Computed values

DFT (PBEsol) predicts that the (11-20) surface of CsLuS2 in R-3m (5.9 Å film) has an ionization energy of 3.89 eV. hybrid DFT (HSE06) gives the (10-10) surface of Pb2SnSeTe2 in P-3m1 (7.8 Å film) an ionization energy of 5.08 eV. DFT (r2SCAN) predicts that the (11-20) surface of Al4P2AsSb in R3m (6.1 Å film) has an ionization energy of 5.34 eV. HSE06@PBE gives a 2D slab of 3R-MoSe2 (layer count 1) an ionization energy of 5.44 eV. DFT (PBEsol) predicts that Cd2ZnS2Se(100) surface in I-4m2 (film 4.1 angstroms in thickness) has an ionization energy of 5.64 eV. DFT (PBE) gives a (001)-oriented surface of karrooite (MgTi2O5) in Cmcm (film 10.1 angstroms in thickness) an ionization energy of 6.11 eV. DFT (r2SCAN) gives GeSi2N4(010) surface in P2_1/m (film 7.4 angstroms in thickness) an ionization energy of 6.06 eV. DFT (PBE) predicts that ordered Sn0.5Ge0.5O2(100) surface in Pmn2_1 (film 9.3 angstroms in thickness) has an ionization energy of 6.67 eV. DFT (r2SCAN) predicts that ZrSiO4(100) surface in I-4m2 (film 3.7 angstroms in thickness) has an ionization energy of 7.67 eV. DFT (PBE) predicts that TiVO4(010) surface in Cmmm (film 6.6 angstroms in thickness) has an ionization energy of 5.28 eV. PBE+D3 predicts that GaAl4P2Sb3(11-20) surface in R3m (film 6.2 angstroms in thickness) has an ionization energy of 4.83 eV. DFT (PBEsol) gives Al2CTe(11-20) surface in R3m (film 5.4 angstroms in thickness) an ionization energy of 4.39 eV.